Simulation summary

Task: estimate the SevenNet-l3i5 (machine-learned potential) result for Mn2CoGa in F-43m (+2.4% biaxial strain in the (111) plane).
Answer: V/N 12.9 Å³/atom

Task: estimate the r²SCAN result for LuScTi4Co6 in I4/mmm (at 2.5 gigapascals) (remark: without LO-TO splitting).
Answer: top zone-centre optical mode 327 cm⁻¹

Q: What does PET-MAD-S 1.6 (machine-learned potential) give for ordered Sn0.5Si2.5N4 in Pm?
A: The arithmetic mean of the Voigt and Reuss shear moduli is 95.11 GPa, the E_Hill is 244.6 GPa, the highest Gamma-point phonon wavenumber of the calculated cell is 1096 cm⁻¹, the enthalpy of mixing ΔH_mix from the P63/m end members Si3N4 and Sn3N4 is 93.40 meV atom⁻¹, the polycrystalline Poisson's ratio ν (Hill average) is 0.286 and the Vickers hardness HV from an empirical formula is 14.36 GPa.

Q: What does LDA give for GaAsO4 in Cmmm (same cell size and shape as AlAsO4)?
A: The theoretical Eg (direct) is 1.523 eV.